L12 Fe$_3$Pd was studied in RPBE, where its DOS near E$_F$ (about ±0.2 eV) equals 1.128 states/eV per atom, its Fermi velocity averaged over the Fermi surface equals 3.050 10⁵ m/s, its degree of spin polarisation around E$_F$ equals -73.07 % and its maximum atom-resolved spin moment equals 2.753 μB.

B1 Mn1 Ti1 (Fmmm) was studied in DFT-PBEsol, where its DOS near E$_F$ (about ±0.2 eV) equals 0.751 states/eV per atom.

Within r2SCAN+rVV10, WMoN2 (Pmm2) is found to have a DOS near E$_F$ (about ±0.2 eV) of 0.507 states/eV per atom and a Fermi velocity averaged over the Fermi surface of 5.495 10⁵ m/s.

C1 Ge2 Sn1 Zr2 (P3m1) was studied in rev-vdW-DF2, where its DOS near E$_F$ (about ±0.2 eV) equals 0.555 states/eV per atom.

B6 Fe1 Mg2 (C2/m) was studied in DFT-PBE, where its DOS near E$_F$ (about ±0.2 eV) equals 0.309 states/eV per atom, its degree of spin polarisation around E$_F$ equals -19.36 % and its maximum atom-resolved spin moment equals 2.140 μB.

Within DFT (r2SCAN), Sr2TiBiO6 (Fm-3m) is found to have a DOS near E$_F$ (about ±0.2 eV) of 0.187 states/eV per atom.

C1 N3 Nb2 Ti2 (I4/mmm) was studied in PW91, where its DOS near E$_F$ (about ±0.2 eV) equals 0.407 states/eV per atom.

Li2 Pb1 Sn1 (P4/mmm) (-1.5% uniaxial strain along [110]) was studied in vdW-DF-cx (remark: doubtful: the k-mesh, or the interpolation on it, may be too coarse), where its DOS near E$_F$ (about ±0.2 eV) equals 0.387 states/eV per atom and its Fermi velocity averaged over the Fermi surface equals 9.866 10⁵ m/s.

Within DFT-PBEsol, Ba4 Bi1 Sb1 (I4mm) (-2% biaxial strain in the (001) plane) (remark: doubtful) is found to have a DOS near E$_F$ (about ±0.2 eV) of 0.717 states/eV per atom.

PtAuPd2Zn4 (Pmmm) was studied in revPBE, where its DOS near E$_F$ (about ±0.2 eV) equals 0.265 states/eV per atom.

Within DFT-PBE, O1 Sn1 Ti1 (P3m1) is found to have a DOS near E$_F$ (about ±0.2 eV) of 0.491 states/eV per atom and a Fermi velocity averaged over the Fermi surface of 3.897 10⁵ m/s.

C5 Ta3 Zr2 (R$\bar{3}$m) (-3.6% biaxial strain in the (0001) plane, other dimensions held) was studied in DFT-PBEsol, where its DOS near E$_F$ (about ±0.2 eV) equals 0.259 states/eV per atom, its elastic strain energy equals 73.42 meV atom⁻¹ and its mean biaxial stress (tension positive) equals -30.20 GPa.

D022 TaAl$_3$ was studied in DFT-PBE, where its DOS near E$_F$ (about ±0.2 eV) equals 0.146 states/eV per atom.

Fe3 Ni1 Pt1 (P4mm) was studied in DFT-PBEsol (remark: doubtful), where its DOS near E$_F$ (about ±0.2 eV) equals 0.821 states/eV per atom.

Ru (Fm-3m) was studied in DFT-PBEsol, where its DOS near E$_F$ (about ±0.2 eV) equals 1.049 states/eV per atom, its Fermi velocity averaged over the Fermi surface equals 6.917 10⁵ m/s, its isotropic shear modulus μ (Hill approximation) equals 207.3 GPa, its Young's modulus E in the Hill approximation equals 517.4 GPa, its elastic stiffness c11 equals 522.6 GPa and its elastic stiffness c12 equals 252.1 GPa. Experiment gives Ru (P63/mmc) a shear modulus of 172 GPa and a Young's modulus of 414 GPa (annealed).

Within DFT (r2SCAN), In3 O6 Ti1 (R3) is found to have a DOS near E$_F$ (about ±0.2 eV) of 0.288 states/eV per atom, a degree of spin polarisation around E$_F$ of 67.90 % and a maximum atom-resolved spin moment of 0.452 μB.